{"formula": "2H-MoTe2", "case": "neutral Te-on-Mo antisite defect, 24-atom cell, Te-rich", "xc": "DFT-PBE", "remark": "doubtful: it includes the strain energy of another functional's geometry", "formation energy E_f [eV]": 2.74}
{"formula": "ferroelectric LiTaO3", "sg": "R3c", "case": "(11-20) surface, 5.1 Å film", "xc": "r²SCAN+D3(BJ)", "surface formation energy [J m⁻²]": 1.41}
{"formula": "ThO2", "sg": "I4/mmm", "case": "F substituting for O, under -2% of biaxial strain in the (001) plane, 1 in 16", "xc": "DFT-PBEsol", "unit cell dimension a [Å]": 3.854, "lattice parameter c [Å]": 5.656, "average of the 4 shortest interatomic distances from the doping site [Å]": 2.459, "volume change per atom [%]": 0.464}
{"formula": "BiSnSbTe4", "sg": "P21/m", "xc": "r²SCAN+rVV10", "directionally averaged hole effective mass (harmonic mean) [m₀]": 0.068}
{"formula": "GeSb2Se2Te2", "sg": "R3m", "case": "neutral Te vacancy defect (next to 6 Sb), 28-atom cell, from the pure elements", "xc": "DFT (LDA)", "remark": "doubtful: it includes the strain energy of another functional's geometry", "formation energy E_f [eV]": 1.90}
{"formula": "Li4BaP2", "sg": "I41/amd", "xc": "DFT-PBEsol", "unit cell dimension a [Å]": 4.611, "lattice parameter c [Å]": 32.25, "density [g cm⁻³]": 2.200, "mean nearest-neighbour (NN) spacing [Å]": 2.499, "shortest interatomic distance [Å]": 2.318}
{"formula": "SnZn2SiN4", "sg": "Pc", "xc": "PET-OMat-S (machine-learned potential)", "atomic volume [Å³/atom]": 12.2}
{"formula": "Sb4SeTe5", "case": "2D slab", "xc": "DFT-PBE", "electron affinity χ [eV]": 4.42}